Within r2SCAN, Mo_Al at the NiAl(110)/α-quartz SiO₂(0001) coincidence interface with O-terminated SiO₂ (Al-site substitutional solute 3.5 Å off the interface plane, 1 solute per 1.74 nm², 15:8 surface-cell ratio, 30° in-plane rotation, SiO₂ under 2.9% and 0.8% strain) (remark: not checked against measurements; an idealized interface, with no sites tried inside the SiO2; the partner has distorted) is found to have a solute segregation energy, referenced to a substitutional site in bulk NiAl (negative values favour segregation) of -0.66 eV.